Computed values

We ran r2SCAN meta-GGA on YCo2GeC [Cmcm] and found that its field gradient Vzz (Y) is 3.27 ×10²¹ V/m², its field gradient's asymmetry (Y) is 0.90, its field gradient Vzz (Co) is 4.38 ×10²¹ V/m², its field gradient's asymmetry (Co) is 0.27, its quadrupole coupling size (Co) is 44.5 MHz and its highest NQR line (Co) is 9.46 MHz.
When Pd8Ga2As [C2/m] is calculated with r2SCAN meta-GGA, the field gradient Vzz (Ga) is 2.86 ×10²¹ V/m², the field gradient's asymmetry (Ga) is 0.11, the quadrupole coupling size (Ga) is 11.8 MHz, the highest NQR line (Ga) is 5.92 MHz, the field gradient Vzz (As) is -2.94 ×10²¹ V/m² and the field gradient's asymmetry (As) is 0.72.
When Rb4SnSiS6 [Cm] is calculated with r2SCAN+rVV10, the field gradient Vzz (Sn) is -13.8 ×10²¹ V/m², the field gradient's asymmetry (Sn) is 0.91, the field gradient Vzz (Si) is -3.71 ×10²¹ V/m² and the field gradient's asymmetry (Si) is 0.74.
We ran r2SCAN meta-GGA on Y2Sc3Pt2 [C2/m] and found that its field gradient Vzz (Y) is 4.95 ×10²¹ V/m² and its field gradient's asymmetry (Y) is 0.46.
We ran r2SCAN meta-GGA on K2PbCr2O8 [R-3m] and found that its field gradient Vzz (K) is -2.29 ×10²¹ V/m², its field gradient's asymmetry (K) is 0.00, its quadrupole coupling size (K) is 3.34 MHz, its highest NQR line (K) is 1.67 MHz, its field gradient Vzz (Pb) is -24.0 ×10²¹ V/m² and its field gradient's asymmetry (Pb) is 0.00.
We ran r2SCAN+rVV10 on C22H18CuEr2N2O18 [P-1] and found that its field gradient Vzz (N) is -5.85 ×10²¹ V/m², its field gradient's asymmetry (N) is 0.10, its quadrupole coupling size (N) is 2.89 MHz, its highest NQR line (N) is 2.24 MHz, its field gradient Vzz (Cu) is -8.71 ×10²¹ V/m² and its field gradient's asymmetry (Cu) is 0.50.
When ScCuIn2 [I4/mmm] is calculated with r2SCAN meta-GGA, the field gradient Vzz (Sc) is 0.57 ×10²¹ V/m², the field gradient's asymmetry (Sc) is 0.00, the quadrupole coupling size (Sc) is 3.02 MHz, the highest NQR line (Sc) is 0.647 MHz, the field gradient Vzz (Cu) is 0.12 ×10²¹ V/m² and the field gradient's asymmetry (Cu) is 0.00.
When EuAg2Al3 [P6/mmm] is calculated with r2SCAN meta-GGA, the field gradient Vzz (Eu) is 6.94 ×10²¹ V/m², the field gradient's asymmetry (Eu) is 0.00, the quadrupole coupling size (Eu) is 151 MHz, the highest NQR line (Eu) is 45.4 MHz, the field gradient Vzz (Ag) is -4.51 ×10²¹ V/m² and the field gradient's asymmetry (Ag) is 0.00.
When TaVGe [Pnma] is calculated with r2SCAN meta-GGA, the field gradient Vzz (Ta) is 6.01 ×10²¹ V/m², the field gradient's asymmetry (Ta) is 0.85, the quadrupole coupling size (Ta) is 461 MHz, the highest NQR line (Ta) is 91.1 MHz, the field gradient Vzz (V) is -3.24 ×10²¹ V/m² and the field gradient's asymmetry (V) is 0.45.
When LiCrV(P2O7)2 [P1] is calculated with r2SCAN+U, the field gradient Vzz (Li) is 0.148 ×10²¹ V/m², the field gradient's asymmetry (Li) is 0.52, the quadrupole coupling size (Li) is 0.143 MHz, the highest NQR line (Li) is 0.075 MHz, the field gradient Vzz (Cr) is 1.91 ×10²¹ V/m² and the field gradient's asymmetry (Cr) is 0.74.
When ZnNiTi(PO4)3 [R3c] is calculated with r2SCAN+U, the field gradient Vzz (Zn) is -2.53 ×10²¹ V/m², the field gradient's asymmetry (Zn) is 0.11, the quadrupole coupling size (Zn) is 7.46 MHz, the highest NQR line (Zn) is 2.23 MHz, the field gradient Vzz (Ni) is 1.56 ×10²¹ V/m² and the field gradient's asymmetry (Ni) is 0.95.
We ran r2SCAN+U on Y2MgCrO6 [P-1] and found that its field gradient Vzz (Cr) is -9.41 ×10²¹ V/m², its field gradient's asymmetry (Cr) is 0.15, its quadrupole coupling size (Cr) is 34.1 MHz and its highest NQR line (Cr) is 17.1 MHz.
We ran r2SCAN meta-GGA on Sc5Ni4Ga [P4/mmm] and found that its field gradient Vzz (Ga) is -3.68 ×10²¹ V/m², its field gradient's asymmetry (Ga) is 0.00, its quadrupole coupling size (Ga) is 15.2 MHz and its highest NQR line (Ga) is 7.62 MHz.
We ran r2SCAN meta-GGA on Mg5Pd [P4/mmm] and found that its field gradient Vzz (Pd) is 2.11 ×10²¹ V/m², its field gradient's asymmetry (Pd) is 0.00, its quadrupole coupling size (Pd) is 33.7 MHz and its highest NQR line (Pd) is 10.1 MHz.
When Yb2Pd2Cd [P4/mbm] is calculated with r2SCAN meta-GGA, the field gradient Vzz (Pd) is 8.61 ×10²¹ V/m², the field gradient's asymmetry (Pd) is 0.12, the quadrupole coupling size (Pd) is 137 MHz, the highest NQR line (Pd) is 41.1 MHz, the field gradient Vzz (Cd) is 11.1 ×10²¹ V/m² and the field gradient's asymmetry (Cd) is 0.00.
When SrAgAu [Pnma] is calculated with r2SCAN meta-GGA, the field gradient Vzz (Sr) is -0.91 ×10²¹ V/m², the field gradient's asymmetry (Sr) is 0.53, the quadrupole coupling size (Sr) is 6.73 MHz, the highest NQR line (Sr) is 1.10 MHz, the field gradient Vzz (Ag) is 5.46 ×10²¹ V/m² and the field gradient's asymmetry (Ag) is 0.26.